Computed values

## substitutional I at the Sc site 4.9 Å below the Al/Sc-terminated Al3Sc(111) surface
RPBE on rescaled rev-vdW-DF2 geometries results
remark: the same calculation in rev-vdW-DF2 missed its lab check on pure metals
substitution energy of I for Sc (I referenced to gas-phase HI minus ½ H2, Sc to solid Sc): 5.55 eV

## substitutional Al on one Si site 0.6 Å below the Si-terminated C54-TiSi2(111) surface, axes a < b < c
BEEF-vdW on rescaled rev-vdW-DF2 geometries results
remark: the same calculation in rev-vdW-DF2 missed its lab check on pure metals; the clean surface is partly reconstructed
formation energy of substitutional Al on the Si site (referenced to the elemental solids): 0.40 eV
solute segregation energy (zero at the corresponding site 4.4 Å deep, negative where this site is more stable): 0.10 eV

## Sb in place of one Ru atom 2.3 Å below the stepped Ru(10-15) surface
r²SCAN+rVV10 on rescaled rev-vdW-DF2 geometries results
remark: the same calculation in rev-vdW-DF2 missed its lab check on pure metals
substitutional impurity formation energy (μ_Sb set by gaseous SbH3 minus 3/2 H2, μ_Ru by bulk solid Ru): -0.81 eV
solute segregation energy (zero at the corresponding site 3.9 Å deep, negative where this site is more stable): -0.21 eV

## substitutional N at the Al site 5.5 Å below the Al-terminated γ-TiAl(110) surface, indices of the four-atom cell, N relaxes off the site
rev-vdW-DF2 results
remark: this method missed its lab check on pure metals
substitutional impurity formation energy (μ_N set by gaseous NH3 minus 3/2 H2, μ_Al by bulk solid Al): 0.68 eV

## substitutional S atom in the top layer of Pd(111)
r²SCAN+rVV10 on rescaled rev-vdW-DF2 geometries results
remark: the same calculation in rev-vdW-DF2 missed its lab check on pure metals
incorporation energy of S in place of Pd (vs. gaseous H2S less H2 for S, crystalline Pd for the removed atom): -1.08 eV
solute segregation energy (zero at the corresponding site 4.5 Å deep, negative where this site is more stable): -1.07 eV

## substitutional Al atom in the top layer of Cu(110)
rev-vdW-DF2 results
remark: this method missed its lab check on pure metals
formation energy of substitutional Al on the Cu site (referenced to the elemental solids): -0.75 eV
solute segregation energy (zero at the corresponding site 3.7 Å deep, negative where this site is more stable): -0.08 eV

## single Si dopant replacing a host atom 4.0 Å under the Rh(110) surface
RPBE on rescaled rev-vdW-DF2 geometries results
remark: the same calculation in rev-vdW-DF2 missed its lab check on pure metals
formation energy of substitutional Si on the Rh site (referenced to the elemental solids): -1.39 eV
solute segregation energy (zero at the corresponding site 5.2 Å deep, negative where this site is more stable): -0.04 eV

## Al-terminated RuAl(100) with one Ru atom 1.3 Å below the surface replaced by Ti
RPBE on rescaled rev-vdW-DF2 geometries results
remark: the same calculation in rev-vdW-DF2 missed its lab check on pure metals
formation energy of substitutional Ti on the Ru site (referenced to the elemental solids): 0.66 eV
solute segregation energy (zero at the corresponding site 4.3 Å deep, negative where this site is more stable): 0.75 eV

## substitutional Ru atom in the top layer of Ir(100)
rev-vdW-DF2 results
remark: this method missed its lab check on pure metals; the real surface reconstructs, unlike this one
formation energy of substitutional Ru on the Ir site (referenced to the elemental solids): 0.12 eV
solute segregation energy (zero at the corresponding site 3.8 Å deep, negative where this site is more stable): 0.22 eV

## substitutional Ga on the Ni site 3.8 Å below the Ni-terminated δ-Ni2Si(100) surface, axes b < a < c, Ga relaxes off the site
RPBE on rescaled rev-vdW-DF2 geometries results
remark: the same calculation in rev-vdW-DF2 missed its lab check on pure metals; the clean slab may be magnetic; a host atom moved far off its site
E_f(Ga_Ni) vs. GaH3(g) − 3/2 H2(g) and FM solid Ni: 0.15 eV

## Mg in place of one Ti atom 4.0 Å below the Al-terminated Al3Ti(110) surface
BEEF-vdW on rescaled rev-vdW-DF2 geometries results
remark: the same calculation in rev-vdW-DF2 missed its lab check on pure metals
formation energy of substitutional Mg on the Ti site (referenced to the elemental solids): 1.55 eV

## Cl in place of one Si atom 0.6 Å below the Si-terminated hexagonal MoSi2(10-11) surface, Cl relaxes off the site
BEEF-vdW on rescaled rev-vdW-DF2 geometries results
remark: the same calculation in rev-vdW-DF2 missed its lab check on pure metals
substitution energy of Cl for Si (Cl referenced to gas-phase HCl minus ½ H2, Si to solid Si): -0.12 eV
solute segregation energy (zero at the corresponding site 4.5 Å deep, negative where this site is more stable): -4.66 eV

## N in place of one Ni atom 0.7 Å below the Si-terminated NiSi2(111) surface, N relaxes off the site
r²SCAN+rVV10 on rescaled rev-vdW-DF2 geometries results
remark: the same calculation in rev-vdW-DF2 missed its lab check on pure metals
E_f(N_Ni) vs. NH3(g) − 3/2 H2(g) and FM solid Ni: 3.08 eV

## Co/Si-terminated CoSi(100) with one Co atom 4.3 Å below the surface replaced by Sb
BEEF-vdW on rescaled rev-vdW-DF2 geometries results
remark: the same calculation in rev-vdW-DF2 missed its lab check on pure metals; the clean slab may be magnetic; metastable, as a structure with a displaced host atom lies over 1 eV lower
E_f(Sb_Co) vs. SbH3(g) − 3/2 H2(g) and FM solid Co: 4.27 eV

## single Sn-for-W substitution 5.1 Å under the terminating Si plane of tetragonal WSi2(112)
BEEF-vdW on rescaled rev-vdW-DF2 geometries results
remark: the same calculation in rev-vdW-DF2 missed its lab check on pure metals
formation energy of substitutional Sn on the W site (relative to bulk solid α-Sn and W): 4.66 eV

## single Ru dopant replacing a host atom 3.0 Å under the Mo(100) surface
BEEF-vdW on rescaled rev-vdW-DF2 geometries results
remark: the same calculation in rev-vdW-DF2 missed its lab check on pure metals
formation energy of substitutional Ru on the Mo site (referenced to the elemental solids): 0.57 eV
solute segregation energy (zero at the corresponding site 4.6 Å deep, negative where this site is more stable): 0.18 eV